{"formula": "zinc-blende GaP", "sg": "F-43m", "case": "Sb on Ga's site, net spin 0 μB at charge +2 and 1 μB at charge +1", "xc": "HISS", "remark": "such values missed their lab check", "emission width at 0 K (electron capture at charge +2) [eV]": 0.20, "emission width at 0 K (hole capture at charge +1) [eV]": 0.22}
{"formula": "4H-SiC", "sg": "P63mc", "case": "Fe on Si's site, on the hexagonal site of Si, net spin 4 μB at charge 0 and 5 μB at charge -1", "xc": "r²SCAN", "remark": "such values missed their lab check", "emission width at 0 K (electron capture at charge 0) [eV]": 0.37, "emission width at 0 K (hole capture at charge -1) [eV]": 0.30}
{"formula": "2H-AlN", "case": "Sc_Al–V_Al complex, N↑ − N↓ equivalent to 2 μB at q = -1 and 1 μB at q = -2", "xc": "HSE", "remark": "such values missed their lab check", "emission width at 0 K (hole capture at charge -2) [eV]": 0.47}
{"formula": "wurtzite GaN", "sg": "P63mc", "case": "vacancy of Ga next to interstitial F, net spin 1 μB at charge -1 and 0 μB at charge -2", "xc": "HSE", "remark": "such values missed their lab check", "emission width at 0 K (electron capture at charge -1) [eV]": 0.41}
{"formula": "monoclinic HfO2", "sg": "P2_1/c", "case": "Sn_Hf–Li_i complex, N↑ − N↓ equivalent to 0 μB at q = +1 and 1 μB at q = 0", "xc": "r²SCAN", "remark": "one charge is never the lowest (negative U); the host also self-traps holes; such values missed their lab check", "emission width at 0 K (hole capture at charge 0) [eV]": 0.59}
{"formula": "diamond cubic Si", "sg": "Fd-3m", "case": "Al_Si–B_Si complex, N↑ − N↓ equivalent to 0 μB at q = 0 and 1 μB at q = -1", "xc": "DD-r2SCAN", "remark": "such values missed their lab check", "emission width at 0 K (electron capture at charge 0) [eV]": 0.12}
{"formula": "bromellite (BeO)", "case": "F_O, N↑ − N↓ equivalent to 1 μB at q = 0 and 0 μB at q = -1", "xc": "HISS", "remark": "one charge is never the lowest (negative U); such values missed their lab check", "emission width at 0 K (hole capture at charge -1) [eV]": 0.90}
{"formula": "beta-Ga2O3", "sg": "C2/m", "case": "S_O–V_O complex, first O site 3-coordinate by Ga, mean 1.91 Å, second O site 4-coordinate by Ga, mean 2.01 Å, spin-only moments 0 μB (charge +2) and 1 μB (charge +1), charge +1 in a higher-lying local minimum", "xc": "HSE", "remark": "one charge is never the lowest (negative U); the host also self-traps holes; such values missed their lab check", "emission width at 0 K (hole capture at charge +1) [eV]": 0.54}